Computed values

DFT-PBEsol gives the band of the bend of OH bonded to Hf and Si (mixed with the bend of OH bonded to Si; motion of the slab's own bonds; 2 modes per cell) at the reacting site after the step Hf-O-H* + SiH3(NiPr2) → Hf-O-SiH3* + HNiPr2 (earlier: HfCl4 binds at O-H and loses Cl as HCl, then H2O replaces the grafted group's Cl with OH, releasing HCl (three times)) on α-cristobalite SiO2(101) surface with 4.9 single silanol groups per nm² (1.6 nm² cell) (remark: not checked against measurements; the product may have lower forms) an IR band intensity per simulation cell (electric field along the surface normal) of 98 km/mol.

r²SCAN-D4//ωB97X-D3(BJ) gives gaseous MoCp⁻ (septet, anion of: (cyclopentadienyl)molybdenum) (remark: the singlet is spin-contaminated, so the true gap may differ much) an electronic energy of the singlet relative to the septet of 0.97 eV.

binary-encounter-Bethe (BEB) theory on Hartree-Fock orbitals with an ωB97M-V threshold predicts that gaseous InO(OH) (name: hydroxooxoindium) (remark: not checked against measurements) has a peak total electron-impact ionisation cross-section of 7.80 Å² and an electron ionization (EI) cross-section peak energy of 89 eV.

ωB97M-V//PBE0-D3(BJ) predicts that the gas-phase reaction Pd(PMe3)4 → Pd(PMe3)3 + PMe3 (remark: not checked against measurements) has a reaction enthalpy for bond cleavage at 298 K of 82.0 kJ/mol, a reaction free energy at 298 K and 1 bar of 19 kJ/mol, a reaction free energy at 500 K and 1 bar of -26 kJ/mol and a reaction free energy at 700 K and 1 bar of -70 kJ/mol.